Simulation summary

With detailed balance with unit sticking on RPBE//rev-vdW-DF2, we obtain for NH3 adsorbed on Al-terminated Ni2Al3(10-11) (remark: the same calculation in rev-vdW-DF2 missed its lab check on binding energies) a log10 of the desorption rate constant in s⁻¹ (200 °C) of 8.0, a log10 of the desorption rate constant in s⁻¹ (300 °C) of 9.2 and a log10 of the desorption rate constant in s⁻¹ (400 °C) of 10.0.

Calculations on MeCpH/Rh(100) (MeCpH: 1-methylcyclopentadiene) with detailed balance with unit sticking on rev-vdW-DF2 (remark: this method missed its lab check on binding energies) yield a log10 of the desorption rate constant in s⁻¹ (200 °C) of -9.7, a log10 of the desorption rate constant in s⁻¹ (300 °C) of -4.8 and a log10 of the desorption rate constant in s⁻¹ (400 °C) of -1.4.

Calculations on PH3 on Al-terminated NiAl(100) with detailed balance with unit sticking on RPBE//rev-vdW-DF2 (remark: the same calculation in rev-vdW-DF2 missed its lab check on binding energies) yield a log10 of the desorption rate constant in s⁻¹ (200 °C) of 11.1, a log10 of the desorption rate constant in s⁻¹ (300 °C) of 11.7 and a log10 of the desorption rate constant in s⁻¹ (400 °C) of 12.2.

With detailed balance with unit sticking on RPBE//rev-vdW-DF2, we obtain for SiI3CH3 adsorbed on the TiSi2 (131) facet terminated by silicon and titanium (C54 structure, a axis shortest, c axis longest) (remark: the same calculation in rev-vdW-DF2 missed its lab check on binding energies; an adsorbate has partly split; some starts fell apart, so it may be short-lived) a log10 of the desorption rate constant in s⁻¹ (200 °C) of 7.6, a log10 of the desorption rate constant in s⁻¹ (300 °C) of 9.1 and a log10 of the desorption rate constant in s⁻¹ (400 °C) of 10.2.

With detailed balance with unit sticking on r2SCAN+rVV10//rev-vdW-DF2, we obtain for cyclo[CH2CH2CH2CH2CH2CH2CH2CH2] adsorbed on Al/Cu-terminated η2-CuAl(001) (axes b < c < a) (remark: the same calculation in rev-vdW-DF2 missed its lab check on binding energies) a log10 of the desorption rate constant in s⁻¹ (200 °C) of 10.2, a log10 of the desorption rate constant in s⁻¹ (300 °C) of 11.2 and a log10 of the desorption rate constant in s⁻¹ (400 °C) of 11.9.

With detailed balance with unit sticking on optB88-vdW//rev-vdW-DF2, we obtain for Ti(CH3)2Cp2 adsorbed on Si/Ti-terminated Ti5Si3(0001) (remark: the same calculation in rev-vdW-DF2 missed its lab check on binding energies; the program warned about an electronic state) a log10 of the desorption rate constant in s⁻¹ (200 °C) of -1.2, a log10 of the desorption rate constant in s⁻¹ (300 °C) of 2.2 and a log10 of the desorption rate constant in s⁻¹ (400 °C) of 4.5.

Calculations on AlH2(iPr-amd) adsorbed on Al/Cu-terminated θ-CuAl2(101) (iPr-amd: N,N'-diisopropylacetamidinate) with detailed balance with unit sticking on r2SCAN+rVV10//rev-vdW-DF2 (remark: the same calculation in rev-vdW-DF2 missed its lab check on binding energies) yield a log10 of the desorption rate constant in s⁻¹ (200 °C) of 0.3, a log10 of the desorption rate constant in s⁻¹ (300 °C) of 3.6 and a log10 of the desorption rate constant in s⁻¹ (400 °C) of 5.9.

Calculations on Al(N(CH3)2)F2/RuAl(110) (Al/Ru-terminated) with detailed balance with unit sticking on RPBE//rev-vdW-DF2 (remark: the same calculation in rev-vdW-DF2 missed its lab check on binding energies) yield a log10 of the desorption rate constant in s⁻¹ (200 °C) of 7.3, a log10 of the desorption rate constant in s⁻¹ (300 °C) of 9.1 and a log10 of the desorption rate constant in s⁻¹ (400 °C) of 10.4.

With detailed balance with unit sticking on rev-vdW-DF2, we obtain for the CH3NC(CH3)NCH2/Cu(111) adsorption system (remark: this method missed its lab check on binding energies) a log10 of the desorption rate constant in s⁻¹ (200 °C) of 2.7, a log10 of the desorption rate constant in s⁻¹ (300 °C) of 5.4 and a log10 of the desorption rate constant in s⁻¹ (400 °C) of 7.3.